DFT results

Crystal	Space group	Case	Method	Remark	Result
L12 Ni3Fe(111) surface	Pm-3m, No. 221	4.0 Å film	DFT (LDA)	-	total magnetic moment per atom 1.2 μB per atom
orthorhombic PtPd5Si3	Amm2, No. 38	-	PET-OMat-S (machine-learned potential)	without LO-TO splitting	highest Γ-point phonon frequency 367 cm^-1
cubic WCo3(111) surface	Pm-3m, No. 221	4.1 Å film	EAM (force field)	-	surface energy 1.8 J m-2
rutile RhO2(001) surface	-	4.6 Å film	DFT-PBEsol	-	electron work function 5.3 eV
monoclinic PtNi7	C2/m, No. 12	Pd_Ni (site 4 of 4), 14.3% Pd	DFT (LDA)	-	density of electronic states g(E) within roughly 0.4 eV on either side of the Fermi level 1.567 states/eV per atom; spin polarisation near the Fermi level -51.30 %; net magnetic moment of the simulation cell (spin only) 4.479 μ_B; highest spin magnetic moment among all atomic sites 0.731 μ_B
Ta3Nb2C5	C2/m	neutral Ta-on-Nb antisite, 30-atom cell	DFT-r2SCAN	-	density of electronic states g(E) within roughly 0.4 eV on either side of the Fermi level 0.308 states/eV per atom
tetragonal Zn5S3Se2	I-4m2, No. 119	Ga_Zn (next to 4 S), 1 in 25	PBEsol+D3(BJ)	doubtful: the moment doesn't fit the electron count, so bands are partly filled on this k-mesh	net magnetic moment of the simulation cell (spin only) 0.750 μ_B; highest spin magnetic moment among all atomic sites 0.210 μ_B
trigonal AlBNP	P3m1, No. 156	-	MS2	doubtful: it includes the strain energy of another functional's geometry	heat of formation -0.9 eV per atom
tetragonal ZnSO4(100) surface	I-4, No. 82	10.0 Å film	DFT-PBE	-	mean nearest-neighbor separation 1.565 angstrom; distance between the top and bottom atomic planes of the slab 9.338 angstrom; shortest interatomic distance 1.438 angstrom
rhombohedral GaAlP2(11-20) surface	R3m, No. 160	5.8 Å film	PBE+D3(BJ)	doubtful: it includes the strain energy of another functional's geometry	surface energy 1.1 J m-2
cubic Ba2TiSnO6	Fm-3m, No. 225	In_Sn, 1 in 4	DFT-r2SCAN	-	lattice parameter a 8.164 angstrom; mean dopant–neighbour distance over the 6 closest atoms 2.158 angstrom; atomic volume change ΔΩ/Ω_0 1.184 %
L11 PtCu	-	V_Cu^{0}, 32-atom cell, Cu-rich	PET-OMat-S (machine-learned potential)	-	E_f 1.1 eV
SnPtS3Se	Ima2	neutral Se-on-S antisite (next to 2 Pt and 1 Sn), 24-atom cell, from the pure elements	revTPSS	doubtful: it includes the strain energy of another functional's geometry	E_f 0.0 eV
orthorhombic Ga4AlP5	Imm2, No. 44	-	PBE+D4	doubtful: it includes the strain energy of another functional's geometry	heat of formation -0.5 eV per atom
trigonal InAl3N4	P3m1, No. 156	C_N (site 3 of 8), 4.17% C	DFT-PBEsol	-	lattice parameter a 3.203 angstrom; unit-cell parameter c 21.04 angstrom; mean dopant–neighbour distance over the 4 closest atoms 2.050 angstrom; atomic volume change ΔΩ/Ω_0 0.330 %
orthorhombic HfTiN(100) surface	Pmn21, No. 31	7.8 Å film	AM05	-	electron work function 2.6 eV